| crystal | space group | system | theory | remark | direct multiphonon-emission cross section for conduction-band electron capture at room temperature, q = -1 [cm²] |
|---|---|---|---|---|---|
| monoclinic HfO2 | P2_1/c | C interstitial defect, net spin 1 μB at charge -1 and 0 μB at charge -2, in a metastable form at charge -1 | HISS + one-dimensional multiphonon theory with HSE06 coupling | one charge is never the lowest (negative U); depends on where the coupling is taken; such values missed their lab check badly, and real capture can be far faster | 1.8e-20 |